First-principles data

We ran HSE03 on La$_{5}$Ag$_{4}$(0 1 0) (No. 12) (6.0 Å slab) (remark: doubtful: it includes the strain energy of another functional's geometry) and found that its surface energy is 0.75 J/m².
We ran DFT (LDA) on Zr substituting for V in V4Co5Sb5 (I-4) (1 in 8) (remark: doubtful: it includes the strain energy of another functional's geometry) and found that its substitution energy is -0.56 eV.
When BeNa$_{2}$SiSe$_{4}$ (No. 82) is calculated with DFT (PBEsol), the calculated band gap is 2.56 eV.
We ran WC on CoNiInSb(1 0 0) (No. 4) (4.9 Å slab) and found that its density of states within about 0.2 eV of the Fermi level is 1.147 states/eV per atom, its spin polarisation near the Fermi level is -65.56 % and its largest spin moment on one atom is 1.311 μB.
When a neutral Cd-site vacancy (site 5 of 5) in Mg$_{2}$Cd$_{5}$STe$_{6}$ (No. 8) (28-site supercell) is calculated with hybrid DFT (HSE06) (remark: doubtful: the moment doesn't fit the electron count, so bands are partly filled on this k-mesh), the calculated widest gap near the Fermi level is 1.236 eV, the calculated gap between filled and empty levels is 0.000 eV, the net spin moment of the cell is 1.5 μB and the largest spin moment on one atom is 0.267 μB.
We ran r2SCAN+rVV10 on Hf$_{3}$SiO$_{8}$ (No. 71) (remark: doubtful: it includes the strain energy of another functional's geometry) and found that its energy of formation is -3.59 eV per atom.
When BaLaCuS$_{3}$(0 1 0) (No. 11) (4.1 Å slab) is calculated with DFT (r2SCAN), the calculated smallest direct gap is 2.021 eV.
We ran DFT (PBEsol) on MgSc2SnO6 (P-3m1) and found that its mean electron mass is 0.54 electron masses.
We ran HLE16 on the (001) surface of AgGaOS (P21/c) (11.6 Å film) and found that its electron affinity is 5.24 eV.
When a two-dimensional (2D) nanosheet of Zr$_{3}$S$_{3}$Se$_{2}$Te (No. 8) (layer count 1) is calculated with DFT (LDA) (remark: doubtful), the electron affinity is 5.20 eV.
When ordered Cs$_{0.5}$K$_{0.5}$ZnAs(11$\bar{2}$0) (No. 164) (10.5 Å slab) is calculated with hybrid DFT (HSE06), the electron affinity is 2.33 eV.
We ran vdW-DF2 on V$_{3}$Mn$_{2}$ReCo$_{3}$Pt$_{3}$ (No. 2) (remark: doubtful: it includes the strain energy of another functional's geometry) and found that its energy of mixing from VMnCoPt and VReCoPt in the Pmmm structure is -9.161 meV/atom.
We ran HISS on a neutral In antisite on the Sb site in Pd$_{6}$InSb (No. 123) (32-site supercell) and found that its density of states within about 0.4 eV of the Fermi level is 0.296 states/eV per atom.
When La$_{3}$TiBi$_{5}$ (No. 193) is calculated with r2SCAN+SOC (remark: doubtful), the density of states within about 0.4 eV of the Fermi level is 0.358 states/eV per atom.
We ran hybrid DFT (HSE06) on Ag$_{2}$MnSiS$_{4}$ (No. 121) and found that its energy of formation is -0.66 eV per atom.
When Zn replacing Ag (3-fold site) in Ag$_{4}$TeO$_{4}$S (No. 198) (1-in-16 replacement) is calculated with r2SCAN+D3(BJ), the calculated widest gap near the Fermi level is 1.081 eV and the calculated gap between filled and empty levels is 0.000 eV.